First-principles data

Crystal	Space group	Case	Theory	Average nearest-neighbour interatomic distance [Å]	Film thickness measured between the outermost atomic centers [Å]	Closest atom–atom distance [Å]
Ni3Al4(001) surface	C2/m	4.5 Å slab	GGA-PBEsol	2.375	2.849	2.366
FeB-type TiSi(001) surface	-	5.0 Å slab	GGA-PBE	2.475	4.359	2.390
TaNbAsP(010) surface	Imm2	5.1 Å slab	GGA-PBEsol	2.499	3.403	2.446
Na4SnS4	P-421c	(001) surface, 10.5 Å film	GGA-PBE	2.594	9.553	2.404